Calculated properties

(10-10)-oriented SrPt2Ge surface (space group P63/mmc), 11.3-Å-thick slab / MS-B86bl / calculated band gap 0.00 eV
TaTiW4Re8 (space group Amm2) / PBEsol / calculated band gap 0.00 eV